Simulation summary

Task: estimate the r2SCAN+rVV10 result for monoclinic P₂Te₃ (Cm).
Answer: total magnetic moment per atom 0.00 μB/atom

Task: estimate the r2SCAN+U+rVV10 result for cubic molybdenum trichloride (Pm-3m).
Answer: calculated E_g (direct) 1.91 eV